Simulation summary

LaIrSi3 (I4mm), Ag replacing Ir, substituted fraction x = 1/5 by PET-OMat-S (machine-learned potential) => substitution energy 2.71 eV
normal spinel MgIn2O4, neutral H at an interstitial site, 28-atom host supercell by HSE => theoretical largest Eg near the Fermi energy 2.919 eV, theoretical E_LUMO − E_HOMO 0.000 eV
Na2LiNi3O6 (001) surface (P-1), slab thickness = 12.4 Å by GGA-PBEsol => γ_surf 0.54 J m-2
Si3C (P3m1), N replacing C (site 1 of 3), dopant: N, 16.7% by GGA-PBEsol => mean density of states in a window of roughly ±0.4 eV centred on EF 0.232 states/eV per atom
HgSO4 (Pmn21), (100) surface, 9.8 Å film by r²SCAN => valence band maximum below the vacuum level 7.85 eV
ScInF6 (R-3) by GGA-PBEsol => crystallographic density Dx 3.511 g/cm^3, average distance from each atom to its closest neighbor 2.017 Å, lattice parameter c 14.14 Å, mean nearest-neighbour (NN) distance of indium for a coordination number of 6 2.076 Å, mean nearest-neighbour (NN) distance of scandium for a coordination number of 6 2.009 Å
GaSbTe3, two-dimensional crystal by GGA-PBE => mean density of states in a window of roughly ±0.4 eV centred on EF 0.309 states/eV per atom
HfSe2 (C2/m) by PBE+D3(BJ) => lattice constant a 6.430 Å, lattice parameter b 3.719 Å, lattice parameter c 6.066 Å, crystallographic density Dx 7.702 g/cm^3, average distance from each atom to its closest neighbor 2.668 Å, mean nearest-neighbour (NN) distance of selenium for a coordination number of 3 2.669 Å [lab value: HfSe2 (P-3m1): density = 7.46 g/cm³]